Calculated properties

Q: What does r²SCAN-D4//ωB97X-D3(BJ) give for the gas-phase dissociative ionization e⁻ + MoO2(NMe2) → MoO2 + NMe2⁺ (rearranged) + 2 e⁻ (remark: not checked against measurements)?
A: The thermodynamic threshold (T = 0 K) is 9.77 eV.

Task: estimate the RPBE//rev-vdW-DF2 result for Al(dmap) adsorbed on Al-terminated Ni2Al3(10-11) (dmap: 1-dimethylamino-2-propoxide) (remark: the same calculation in rev-vdW-DF2 missed its lab check).
Answer: ΔE_f (vs. Al(s), CH4(g), H2O(g), NH3(g), H2(g)) 4.37 eV

Task: estimate the HSE06 on r²SCAN geometries result for a Ga atom (neighbours O at 1.88, 1.92, 1.93 and 1.94 Å; H at 1.69 Å; nearest metal Ga at 2.80 Å; 1.69 Å from the defect) at an O vacancy holding one H (charge +1; as H on metal; the missing O was bonded to 4 Ga; nearest metals Ga at 1.9 Å, Ga at 2.1 Å, Ga at 2.5 Å, Ga at 2.7 Å and Ga at 3.0 Å) in amorphous indium gallium oxide with an atomic In:Ga ratio of 1:5 (remark: such values missed their lab check; a learned potential made the glass; the structure isn't a minimum in HSE06; includes a lasting rearrangement of the glass).
Answer: ⁷¹Ga C_Q 20.5 MHz and η_Q 0.24

Q: What does r2SCAN meta-GGA give for He_i migration in TiAlN2 (space group I41/amd) (at the highest saddle for diffusion along [001], He next to 2 Al and 2 Ti and 3 N)?
A: The nearest He–Al separation is 1.70 Å, the nearest He–Ti separation is 1.83 Å, the nearest He–N separation is 1.83 Å, the distance from He to the nearest ideal Al lattice site is 1.40 Å and the He hop length is 1.23 Å.

Task: estimate the r²SCAN+rVV10//rev-vdW-DF2 result for surface decomposition of Rh(CO)* to Rh* + CO* over Rh(100) (remark: this method puts whole depositions too far uphill).
Answer: energy of reaction with all species adsorbed separately -0.09 eV

Q: What does RPBE//r²SCAN+rVV10 give for the reaction WCl4* → WCl3* + Cl* (further dissociation; following WCl5 → WCl4* + Cl*; the grafted W is bonded to four Ta of the surface) on clean tantalum (110) surface (1.23 nm² cell) (remark: not checked against measurements; the starting surface has a lower form)?
A: The E_a is -0.01 eV.

Task: estimate the rev-vdW-DF2 result for the band of the skeletal bend at N bonded to two C and two Ir (mixed with the antisymmetric Ir-N stretch of N bonded to two C and two Ir; skeletal bend at Ir bonded to 9 Ir and N; the lower in wavenumber of 2 such; one mode per cell) at the reacting site after the step SiMe3* → SiMe2* + Me* (earlier: SiMe3(NMe2) dissociates at its bond to NMe2) on bare iridium (111) substrate (1.0 nm² cell) (remark: not checked against measurements; the product may have lower forms).
Answer: out-of-plane IR intensity per cell 0.0 km/mol

Q: What does RPBE on r²SCAN geometries give for In_Ir substitutional defect in amorphous Ir45Ta55 (mean over sites) (remark: not checked against measurements; a learned potential made the glass; some hops end in hardly any well; only 2 sites gave a value; sites were chosen for an easy hop of the host's atom)?
A: The migration energy for exchange with a neighbouring Ir vacancy is 0.36 eV.

Task: estimate the harmonic transition-state theory on rev-vdW-DF2 result for the reaction SiFI3* → SiI3* + F* on Si-terminated HfSi(210) (axes b < c < a) (remark: this method missed its lab check on barriers; an adsorbate has partly split; it probably has a faster way to split).
Answer: log10(k_f/s⁻¹) at 200 °C -2.2, log10(k_f/s⁻¹) at 300 °C 0.4, log10(k_f/s⁻¹) at 400 °C 2.2 and log10 of the reverse rate coefficient in s⁻¹ per surface site at 300 °C, for unit coverages of the reacting species -4.7

Q: What does LAK with a full core hole on r²SCAN geometries give for an O atom (neighbours In at 2.00 Å (which has 5 O), In at 2.07 Å (5 O), In at 2.12 Å (5 O)) in amorphous In2O3 (defect-free, quenched sample 5, 1 eV broadening, energy scale calibrated to ZnO's measured peak) (remark: not checked against measurements; a learned potential made the glass)?
A: The maximum cross-section σ_max of the 1st of 4 O K-edge absorption peaks is 1.00 Mb, the maximum cross-section σ_max of O K-edge absorption peak 2 of 4 is 0.55 Mb, the peak absorption cross section σ_peak at the oxygen K edge (3rd peak out of 4) is 0.72 Mb and the O K-edge absorption cross section at the 4th of 4 peaks is 0.38 Mb.

Q: What does HSE06 on r²SCAN geometries give for an H atom (neighbours Zn at 1.76 Å (which has 3 O), Zn at 1.94 Å (3 O), In at 2.10 Å (5 O); nearest O at 2.68 and 2.69 Å) at an O vacancy holding two H (charge +2; as one H on metal and a hydroxyl; the missing O was bonded to 1 In and 3 Zn; nearest metals Zn at 1.9 Å, Zn at 2.0 Å, In at 2.2 Å, Zn at 2.2 Å and Zn at 2.8 Å) in amorphous indium zinc oxide with an atomic In:Zn ratio of 1:2 (remark: such values missed their lab check, which had only other elements; a learned potential made the glass)?
A: The ²H quadrupole coupling C_Q (eQV_zz/h) is 0.033 MHz and the η_Q is 0.83.

Q: What does HSE06 ΔSCF on r²SCAN geometries give for an O atom (neighbours Zn at 1.88 Å (which has 4 O), Ga at 1.89 Å (5 O), Ga at 1.96 Å (5 O); 2.8 Å from the defect) at interstitial H (charge -1; as H on metal; nearest metals Zn at 1.6 Å, In at 1.9 Å, Zn at 2.5 Å, Ga at 3.5 Å and Ga at 3.5 Å) in amorphous InGaZnO4 (remark: not checked against measurements; a learned potential made the glass; usually not the lowest form at this charge; without the cell's charged background, about 0.2 eV higher per unit of positive charge)?
A: The oxygen 1s core-level binding energy minus its mean value in the film without defects is -0.41 eV.

Task: estimate the HSE06 hybrid DFT result for an O vacancy decorated with NH near the interface of amorphous SiO2 on amorphous InGaZnO4 (0.7 Å into the amorphous InGaZnO4 from interface 2) (remark: one site in one model; this method missed its lab check).
Answer: thermodynamic transition level ε(+2/0) relative to the valence band maximum of amorphous InGaZnO4 1.48 eV

Q: What does r2SCAN meta-GGA give for Hf at the coincidence interface of Cu(111) with Ta-terminated trigonal Ta2N(0001) (substituting on the most open Cu site, one solute atom per 0.72 nm², matched at 13:9 surface cells, rotated by 13.9°, Ta2N strained by -1.2% and -1.2%) (remark: not checked against measurements; an idealized interface, with no sites tried inside the Ta2N)?
A: The segregation energy relative to a substitutional site in bulk Cu (negative = favorable segregation) is -0.22 eV.

Task: estimate the DD-r²SCAN result for As on Ge's site next to P on Ge's site in diamond-cubic Ge (space group Fd-3m) (net spin 1 μB at charge +1 and 0 μB at charge 0, in a metastable form at charge 0) (remark: the pair isn't bound at some charges; from an extrapolated curve; such barriers missed their lab check, and real ones can be far lower).
Answer: classical activation energy for electron capture at charge +1, from the CC diagram 0.15 eV

Task: estimate the HSE06-D3(BJ)//r²SCAN+rVV10 result for the ligand transfer F* + SiBr4 → Br* + SiFBr3, which hands Br to a top Al atom (originally bonded to 4 F and 2 O) on a-AlOF (1.39 nm² cell) (remark: not checked against measurements; one site of one small amorphous model; the starting site has a lower form).
Answer: adsorption energy before reaction (negative if bound) -0.77 eV, reaction energy ΔE = E(separated products) − E(separated reactants) -0.24 eV and final-state energy before desorption, relative to the separated reactants -0.10 eV

Q: What does r²SCAN with semicore states give for an O atom (bonded to 2 Ga and 1 Zn at 1.85 to 1.97 Å) in amorphous gallium zinc oxide with an atomic Ga:Zn ratio of 1:1 (defect-free, quenched sample 4) (remark: such values missed their lab check; a learned potential made the glass)?
A: The NQCC C_Q for ¹⁷O is 4.77 MHz.

Q: What does r2SCAN meta-GGA give for an H atom in an interstitial position near the boundary between orthorhombic HfO2(100) and amorphous SiO2 (1.0 Å into the amorphous SiO2 from interface 2, bonded to 1 O at charge +1, bonded to 1 Hf + 1 Si at charge -1) (remark: one site in one model; a metastable level in HSE06; the H stays a proton, with its electrons on the stack's own atoms; the same calculation in HSE06 missed its lab check)?
A: The trap energy above the o-HfO2 valence band maximum, +1/0 transition is 4.69 eV and the trap energy above the o-HfO2 valence band maximum, 0/-1 transition is 2.70 eV.

Task: estimate the PBEsol + SOC + Landauer transport result for N at the Σ5 (310)[001] symmetric tilt grain boundary in bcc W (interstitial, 1.26 solute atoms per nm²) (remark: the same calculation in r2SCAN missed its lab check on pure metals' clean boundaries; may not be converged).
Answer: excess specific resistance relative to the clean boundary 0.1 fΩ m², specific resistance (resistance × area) 1.35 fΩ m², 1 − T̄ (T̄ = mean electron transmission probability) 52.0 % and Landauer–Büttiker conductance per unit area 0.3867 ×10¹⁵ S/m²

Q: What does r²SCAN+rVV10 give for atomic nitrogen on the cobalt (0001) surface with all fcc hollow sites occupied by hydrogen (coverage 1.19 per nm²) (remark: at best metastable, as a reacted form is lower in r2SCAN+rVV10)?
A: The closest bonding distance of adsorbate N to surface Co is 1.77 Å.

Task: estimate the r²SCAN on HSE06 geometries result for Be on B's site next to a vacancy of N in h-BN (space group P63/mmc) (at the measured lattice, charge +1, spin 1/2, about Cs symmetry, nucleus: N with 3 B at 1.38 to 1.48 Å, 1.38 Å from the atom with the most spin, mean of 2 alike, the lower in isotropic coupling's size of 2 such) (remark: this charge is never the stable one).
Answer: ¹⁴N quadrupole coupling constant e²qQ/h 0.70 MHz and N↑ − N↓ in the atom's Voronoi cell 0.016 electrons

Q: What does TASK on r²SCAN geometries give for Si3Ge (P-4m2) with C on 1.04% of the Si sites (3.8×10²⁰ cm⁻³) (ordered alloy, periodic array of neutral dopants, site beside 4 Si, at the undoped r2SCAN lattice, site symmetry -42m, no spin-orbit coupling) (remark: not checked against measurements; another form is close in energy, and other methods may prefer it)?
A: The VBM shift upon doping, with host-core alignment is -0.001 eV, the Bloch character retained by the valence band edge is 98 %, the fraction of the valence band edge state on carbon is 0.6 %, the doping-induced conduction band edge shift (aligned at the host cores) is -0.022 eV, the remaining spectral weight at the bottom of the conduction band is 98 % and the carbon character of the conduction band edge is 0.0 %.

Q: What does HSE06 on r²SCAN geometries give for an O atom (bonded to 2 In and 1 Ga; 1.84 Å from the defect) at interstitial H (charge +1; as a hydroxyl; nearest metals Ga at 2.4 Å, In at 2.6 Å, Ga at 2.7 Å, In at 2.7 Å and Ga at 2.8 Å) in amorphous indium gallium oxide with an atomic In:Ga ratio of 2:1 (remark: such values missed their lab check; a learned potential made the glass)?
A: The NQCC C_Q for ¹⁷O is 4.55 MHz.

Q: What does r²SCAN+rVV10 give for an adsorbed 5-atom Pt cluster on hydroxylated monoclinic-phase HfO2(-111) carrying 2.3 terminal and 2.3 bridging OH per nm² (remark: this method missed its lab check; reactions weren't searched for, so a lower one may exist)?
A: The energy of the surface-bond-breaking configuration relative to the lowest-energy intact configuration is 0.07 eV.

Task: estimate the HSE06 hybrid DFT result for interstitial O near the interfaces of HfO2 on an interfacial SiO2 layer on Si(001) (0.9 Å into the amorphous HfO2 from interface 2, the first interface of SiO2 with HfO2, bonded to 1 Hf + 1 O + 1 Si at charge 0, bonded to 1 Hf + 2 Si at charge -2) (remark: one site in one model; the defect moves or rebonds away from this site; its depth differs with its charge).
Answer: net spin magnetic moment in charge state -1 1 μB, d_min of the O atom (bond to Si, q = -1) 1.579 Å, Q(O) from IAO analysis, charge state -1 -0.80 e and maximum Hirshfeld spin moment on a single atom (O), charge state -1 0.73 μB

Task: estimate the rev-vdW-DF2 result for the SiH3N(CH3)2 adsorbate on a C54-type TiSi2(111) slab with Si termination and 4.4 preadsorbed CH3CH(CH3)O per nm² (1.36 nm² cell) (remark: this method missed its lab check on clean surfaces; the surface itself rearranges; the layer rearranges into a lower form than its reference; an adsorbed state may be short-lived; it may split as it lands; the search may have missed a lower arrangement of the layer).
Answer: adsorption energy E_ads (negative = bound) -0.33 eV

Task: estimate the r2SCAN meta-GGA result for N on O's site near the interface of amorphous Al2O3 on amorphous InGaZn4O7 (6.4 Å into the amorphous InGaZn4O7 from interface 1, at a site bonded to 1 Ga + 1 In + 2 Zn, Fermi level at the VBM of amorphous InGaZn4O7, against N2 molecules and O2 molecules) (remark: one site in one model; not checked against measurements).
Answer: formation energy of the defect with charge q = 0 4.54 eV and formation energy of the defect with charge q = -1 4.80 eV

Q: What does DFT (PBEsol) give for the band of the symmetric Al-N stretch of N bonded to two Al and two C (mixed with the motion of the slab's own bonds; one mode per cell) at the reacting site after the step SiMe3* → SiMe2* + Me* (earlier: SiMe3(NMe2) dissociates at its bond to NMe2) on bare aluminum (111) substrate (1.1 nm² cell) (remark: the product may have lower forms)?
A: The average length of the stretching bonds is 2.001 Å.

Q: What does HSE06 hybrid DFT give for In replacing As near the interface of HfO2 on In-terminated InAs(001) (1.1 Å into the InAs from interface 2, the lower cation-terminated (001) face of InAs against HfO2, at a site bonded to 4 In, Fermi level at the VBM of InAs, against tetragonal In and grey As) (remark: one site in one model; a hybrid's energy for a metal is a doubtful reference; not checked against measurements)?
A: The formation energy of the defect with charge q = 0 is 1.95 eV, the formation energy of the defect with charge q = -1 is 2.60 eV and the formation energy of the defect with charge q = -2 is 3.35 eV.

Q: What does r2SCAN meta-GGA give for the Mg–C complex (Mg_Hf–C_O) in ordered Hf0.5Zr0.5O2 (space group Pc) (polar orthorhombic phase, Hf and Zr in alternate (001) planes, charge -2, on the O site with 2 Hf at 2.04 to 2.14 Å and 1 Zr at 2.17 Å) (remark: such values missed their lab check, which had only other elements)?
A: The initial-state Zr 3d core-level binding energy shift relative to the pristine crystal for an atom 2.6 Å from the defect center is -1.09 eV, the initial-state Hf 4f core-level binding energy shift relative to the pristine crystal for an atom 3.0 Å from the defect center is -0.68 eV, the initial-state Zr 3d core-level binding energy shift relative to the pristine crystal for an atom 3.1 Å from the defect center is -0.65 eV and the initial-state Zr 3d core-level binding energy shift relative to the pristine crystal for an atom 4.2 Å from the defect center is -0.34 eV.

Q: What does DFT (PBEsol) give for the band of the C-C stretch of CH bonded to two C and Mo (mixed with the bend of CH bonded to two C and Mo; bend of CH bonded to two C and two Mo; the 3rd highest in wavenumber of 3 such; one mode per cell) at the reacting site after the step aniline → NHPh* + H* (aniline dissociates at a bond to H) on bare molybdenum (110) substrate (1.1 nm² cell) (remark: the product may have lower forms)?
A: The average length of the stretching bonds is 1.448 Å.

Task: estimate the HSE06-D3(BJ)//r²SCAN+rVV10 with a CCSD(T) cluster correction result for the reaction O-ZnCl* + H2O → O-Zn(OH)* + HCl (co-reactant's ligand exchange; following O-H* + ZnCl2 → O-ZnCl* + HCl; the grafted Zn is bonded to one O and one OH of the surface) on α-cristobalite SiO2(101) with 4.9 single silanols per nm² (1.63 nm² cell) (remark: r2SCAN+rVV10 missed its lab check on barriers).
Answer: E(TS) − E(adsorbed reactants) 1.77 eV, ΔE_TS (vs. separated reactants) 0.71 eV, reverse barrier height measured from the adsorbed product state 0.20 eV and overall barrier E_b (biggest climb from any state to a downstream state, up to and including desorption) 1.94 eV